Calculated properties

Q: What does PBE give for B2 MgLa (Pm-3m) (-2% biaxial strain in the (001) plane)?
A: The density of states within about 0.2 eV of the Fermi level is 1.057 states/eV per atom, the mean Fermi velocity is 3.545 10⁵ m/s, the energy relative to the unstrained cell is 3.536 meV/atom and the mean in-plane stress, positive in tension is -0.882 GPa.

Q: What does PBEsol give for zirconium(IV) silicate (P4/mmm) (remark: doubtful)?
A: The density of states within about 0.2 eV of the Fermi level is 0.037 states/eV per atom.

Q: What does PBEsol give for Si2CGe (Pm)?
A: The density of states within about 0.2 eV of the Fermi level is 0.074 states/eV per atom.

Q: What does r2SCAN+rVV10 give for SnTiTe4 (P-3m1) (at a pressure of 3 GPa)?
A: The density of states within about 0.2 eV of the Fermi level is 0.365 states/eV per atom.

Q: What does PBE give for ZrTi2 (P6/mmm) (+1.5% biaxial strain in the (0001) plane)?
A: The density of states within about 0.2 eV of the Fermi level is 1.112 states/eV per atom, the mean Fermi velocity is 2.252 10⁵ m/s, the energy relative to the unstrained cell is 5.498 meV/atom and the mean in-plane stress, positive in tension is 3.116 GPa.

Q: What does PBE give for ordered Nb1.5Ta1.5Al (Pmm2)?
A: The density of states within about 0.2 eV of the Fermi level is 1.399 states/eV per atom.

Task: estimate the LDA result for Ta2VMn (P2/m) (ε_biax = +1% in the (001) plane).
Answer: density of states within about 0.2 eV of the Fermi level 0.905 states/eV per atom, mean Fermi velocity 4.059 10⁵ m/s, energy relative to the unstrained cell 2.551 meV/atom and mean in-plane stress, positive in tension 3.085 GPa

Q: What does r2SCAN give for PtSn4 (Ccce)?
A: The density of states within about 0.2 eV of the Fermi level is 0.285 states/eV per atom.

Task: estimate the PBEsol result for Ag2NiSn (Pm).
Answer: density of states within about 0.2 eV of the Fermi level 0.447 states/eV per atom

Q: What does revPBE give for LaYAu2Bi4 (P4mm) (+1% uniaxial strain along [100])?
A: The density of states within about 0.2 eV of the Fermi level is 0.398 states/eV per atom.

Task: estimate the PBE result for Zr2TiPdSi4 (Pm) (ε_biax = +1.2% in the (010) plane).
Answer: density of states within about 0.2 eV of the Fermi level 0.557 states/eV per atom

Q: What does PBEsol give for SrZrPt2Bi2 (R3m) (ε_biax = +0.75% in the (0001) plane)?
A: The density of states within about 0.2 eV of the Fermi level is 0.126 states/eV per atom, the energy relative to the unstrained cell is 1.213 meV/atom and the mean in-plane stress, positive in tension is 1.095 GPa.

Task: estimate the r2SCAN+rVV10 result for WMo2 (P-3m1) (ε_biax = +1.2% in the (0001) plane).
Answer: density of states within about 0.2 eV of the Fermi level 0.508 states/eV per atom, mean Fermi velocity 7.841 10⁵ m/s, energy relative to the unstrained cell 6.773 meV/atom and mean in-plane stress, positive in tension 5.796 GPa

Q: What does PBE give for Nb4CN2 (I4/mmm) (ε_biax = +1.5% in the (001) plane)?
A: The density of states within about 0.2 eV of the Fermi level is 0.478 states/eV per atom, the energy relative to the unstrained cell is 9.813 meV/atom and the mean in-plane stress, positive in tension is 8.454 GPa.

Q: What does PBE give for PbSi4Ge5 (I-4m2) (remark: doubtful)?
A: The density of states within about 0.2 eV of the Fermi level is 0.065 states/eV per atom.

Q: What does PBE give for fluorite-type cobalt disilicide (Fm-3m)?
A: The density of states within about 0.2 eV of the Fermi level is 0.350 states/eV per atom and the mean Fermi velocity is 7.390 10⁵ m/s.

Task: estimate the optB88-vdW result for C15 HfCo2 (Fd-3m) (uniaxial strain ε = +3% along [001]).
Answer: density of states within about 0.2 eV of the Fermi level 1.369 states/eV per atom, spin polarisation near the Fermi level -26.46 % and largest spin moment on one atom 0.552 μB

Task: estimate the PBEsol result for Ta2NbVC3 (R3m) (at a pressure of 10 GPa).
Answer: density of states within about 0.2 eV of the Fermi level 0.426 states/eV per atom

Q: What does PBE give for Ti5Te4 (I4/m)?
A: The density of states within about 0.2 eV of the Fermi level is 0.781 states/eV per atom.

Q: What does PBEsol give for La3Tl (Pm-3m) (+1.5% biaxial strain in the (001) plane, other dimensions held)?
A: The density of states within about 0.2 eV of the Fermi level is 1.417 states/eV per atom, the energy relative to the unstrained cell is 4.090 meV/atom and the mean in-plane stress, positive in tension is 1.354 GPa.

Task: estimate the PBEsol result for ordered Ta0.8Nb0.2N (Amm2) (ε_biax = -3% in the (001) plane).
Answer: density of states within about 0.2 eV of the Fermi level 0.064 states/eV per atom, energy relative to the unstrained cell 53.01 meV/atom and mean in-plane stress, positive in tension -27.40 GPa

Q: What does WC give for layered LiTiO2 (R-3m)?
A: The density of states within about 0.2 eV of the Fermi level is 0.394 states/eV per atom and the mean Fermi velocity is 3.882 10⁵ m/s.

Task: estimate the PBEsol result for TiPdZn2 (P4/mmm).
Answer: density of states within about 0.2 eV of the Fermi level 0.814 states/eV per atom and mean Fermi velocity 3.451 10⁵ m/s

Task: estimate the PBEsol result for Pd3AuSn2 (P-3m1) (+2% uniaxial strain along [1-100]).
Answer: density of states within about 0.2 eV of the Fermi level 0.361 states/eV per atom, energy relative to the unstrained cell 1.622 meV/atom and uniaxial stress, positive in tension 1.340 GPa